Crystal & Symmetry & System & Method & Result \\
\hline
HfPtSSe$_{3}$ & #156 & - & rVV10 & calculated band gap 0.19 eV \\
Mg2Zn4TeSSe4 & C2/m & - & r2SCAN+rVV10 & density of states within about 0.4 eV of the Fermi level 0.139 states/eV per atom \\
Ag$_{2}$CdGeSe$_{2}$Te$_{2}$ & #5 & - & GGA-PBEsol & volume 28.3 Å³ per atom \\
SrPbHf2S6 & Imm2 & - & GGA-PBEsol & calculated band gap 1.19 eV \\
Gd2N & R-3m & - & PBEsol+U & net magnetic moment 5.02 μB per atom \\
Al$_{2}$Ga$_{5}$P$_{3}$Sb$_{4}$ & #160 & -1.5% isotropic strain within the (0001) plane & r2SCAN meta-GGA & energy relative to the unstrained cell 5.265 meV/atom; mean in-plane stress, positive in tension -2.293 GPa \\
Al$_{4}$GaN$_{5}$ & #160 & - & GGA-PBEsol & birefringence (extraordinary less ordinary index) -0.003 \\
Co$_{2}$MgPd$_{3}$ & #164 & - & EAM (force field) & volume 14.9 Å³ per atom \\
As$_{3}$GeHf$_{2}$ & #115 & - & GGA-PBEsol & bulk modulus 124 GPa \\
CrMo$_{3}$W$_{2}$ & #38 & - & rev-vdW-DF2 & density of states within about 0.4 eV of the Fermi level 0.672 states/eV per atom \\
ScAg2Si2 & I4/mmm & - & PBEsol+U & density of states within about 0.2 eV of the Fermi level 0.268 states/eV per atom \\
BaLi2Te2 & I4/mmm & - & GGA-PBEsol & elastic Debye temperature 212.5 K \\
Bi$_{5}$Ga$_{4}$In & #119 & - & SevenNet-l3i5 (machine-learned potential) & lowest optical phonon at the zone centre (negative if imaginary) 23.36 cm⁻¹ \\
BBaBrO$_{3}$Pb & #143 & - & r2SCAN meta-GGA & static dielectric constant 8.7 \\
Li3PSSe3 & Cm & - & GW (G0W0 from HSE06) & calculated band gap 4.09 eV \\
Cl$_{4}$K$_{2}$Te & #139 & - & BEEF-vdW & hole mass (harmonic mean over directions) 3.475 m_e; shear modulus (Hill average) 5.83 GPa; Young's modulus (Hill average) 15.12 GPa; elastic constant C11 28.55 GPa; elastic constant C12 6.87 GPa \\